DFT-PBEsol gives ordered ZnS0.5Se0.5 in P3m1 (at 4 GPa) (remark: without LO-TO splitting) a highest-frequency Γ mode without LO–TO splitting of 329 cm-1.

DFT (LDA) predicts that Al3B3P4As2 in P3m1 has an E_form of -0.16 eV per atom.

DFT-r2SCAN predicts that TiZn6Rh in Fm-3m has an electrical resistivity at 300 K of 39.8 μΩ-cm.

OFR2 predicts that Ti2PdAu3 in P4mm has a mean atomic volume of 16.1 Å³/atom.